Simulation summary

[rev-vdW-DF2] SiCl4 adsorbed on Si-terminated tetragonal WSi2(112) precovered with 2.4 O per nm², 1.24 nm² cell (remark: the layer rearranges into a lower form than its reference): maximum Cl-Si bond length within the adsorbate = 2.04 Å